rhombohedral LaAlO3 (space group R-3c), diffusion of interstitial Mg, rhombohedral, q=+2 by HSE (remark: 2 of the search's elastic bands or relaxations gave no result, which could hide a lower path) -> three-dimensional migration energy 0.58 eV
GaP, V migration by the interstitial mechanism, zinc-blende, charge +2, unpaired electrons: 3 by r²SCAN -> three-dimensional diffusion barrier 1.58 eV
Al2O3, diffusion of interstitial N, θ-phase, q=-1 by HSE (remark: this method missed its lab check) -> E_mig for diffusion along [0 1 0] 1.14 eV
tetragonal Y8Sn5Sb (space group I-4), diffusion of interstitial Y, path: the easiest by r²SCAN on a learned potential's paths -> barrier height for migration 1.05 eV
monoclinic HfO2 (space group P21/c), vacancy-mediated N diffusion on the O sublattice, monoclinic, q=+1 by HSE -> migration barrier height along [1 -1 0] 2.40 eV, peak energy of the highest guest-atom jump 2.34 eV
Si, diffusion of interstitial Au, q=+1 by CCSD(T) embedded in RPA+ -> three-dimensional diffusion barrier 0.08 eV
WS2, diffusion of interstitial Co, bulk 2H, q=0, unpaired electrons: 1 by RPA+ on r²SCAN's orbitals (remark: this method missed its lab check) -> migration energy within the (0 0 1) plane 0.93 eV
orthorhombic YF3 (space group Pnma), diffusion of interstitial K, orthorhombic, q=+1 by r²SCAN -> migration barrier height along [0 1 0] 0.54 eV, Em (3D, upper bound) 1.40 eV
BN, vacancy-mediated O diffusion on the N sublattice, hexagonal, q=+2 by RPA+ on r²SCAN's orbitals (remark: The guest and the vacancy have formal charges of one sign, so they may repel, and be kept together only by the definition; At the highest saddle the closed shell isn't the lowest electronic state; this method missed its lab check) -> migration energy within the (0 0 1) plane 6.04 eV
hexagonal BeO (space group P63mc), diffusion of interstitial Ag, wurtzite, q=0, unpaired electrons: 1 by HSE -> migration barrier within the (0 0 1) plane 1.54 eV
Ca2Hf7O16 (space group R-3), Ca migration by the vacancy mechanism, charge: 2, path: the easiest by r²SCAN on a learned potential's paths -> barrier height for migration 1.29 eV
AlAs, diffusion of interstitial Ge, q=+2 by RPA+ on HSE06's orbitals -> three-dimensional diffusion barrier 1.58 eV